Computed values

Formula	Case	Method	Remark	Result
reaction Ru(hfac)* + O* → Ru(CF3C(O)CC(CF3)O)* + OH* on Ru(0001)	hfac: hexafluoroacetylacetonate	harmonic transition-state theory on RPBE//rev-vdW-DF2	the barrier may be far too high, as the path may not begin at the reactant's lowest pose	base-10 logarithm of the per-site forward rate constant in s⁻¹ at 200 °C and unit coverages 0.5; base-10 logarithm of the per-site forward rate constant in s⁻¹ at 300 °C and unit coverages 2.8; base-10 logarithm of the per-site forward rate constant in s⁻¹ at 400 °C and unit coverages 4.4; lg(k_rev/s⁻¹) at 300 °C, site-normalised, unit coverages 4.9
reaction MoH2Cp2* → MoHCp2* + H* on Mo(110) precovered with 11.4 O per nm²	cell cross-section 1.75 nm^2	harmonic transition-state theory on r2SCAN+rVV10//rev-vdW-DF2	the same calculation in rev-vdW-DF2 missed its lab check on clean surfaces' barriers; the layer has a lower arrangement that the search missed; the barrier may be far too high, as the path may not begin at the reactant's lowest pose; the layer rearranges into a higher form than its reference, and a lower one may exist; a lower path, on which other bonds change too, may exist; may be too fast, as any rise to the separated fragments isn't counted	lg(k_fwd/s⁻¹) at 200 °C -5.5; lg(k_fwd/s⁻¹) at 300 °C -2.1; lg(k_fwd/s⁻¹) at 400 °C 0.3; log10(sr) at 300 °C, with sr the reactive sticking coefficient without blocking by the layer -0.7
Cl-transfer step from adsorbed SiCl4 to the Ir(111) surface, SiCl4* → SiCl3* + Cl*	-	harmonic transition-state theory on RPBE//rev-vdW-DF2	the saddle is mainly another motion than the bond's breaking; the reactant is unbound in this method, so this means little	lg(k_fwd/s⁻¹) at 200 °C 0.9; lg(k_fwd/s⁻¹) at 300 °C 2.9; lg(k_fwd/s⁻¹) at 400 °C 4.3
Rh(111): NCCN* → 2 CN*	-	harmonic transition-state theory on optB88-vdW//rev-vdW-DF2	the same calculation in rev-vdW-DF2 missed its lab check on barriers	lg(k_fwd/s⁻¹) at 200 °C 5.2; lg(k_fwd/s⁻¹) at 300 °C 6.5; lg(k_fwd/s⁻¹) at 400 °C 7.5; lg(k_rev/s⁻¹) at 300 °C, site-normalised, unit coverages 0.8
bond cleavage in SiHCH3* to yield CH3* and SiH* on the Si-terminated TiSi(210) slab (bulk cell with b < c < a)	-	harmonic transition-state theory on rev-vdW-DF2	this method missed its lab check on barriers	lg(k_fwd/s⁻¹) at 200 °C 0.2; lg(k_fwd/s⁻¹) at 300 °C 2.4; lg(k_fwd/s⁻¹) at 400 °C 4.0; lg(k_rev/s⁻¹) at 300 °C, site-normalised, unit coverages 8.8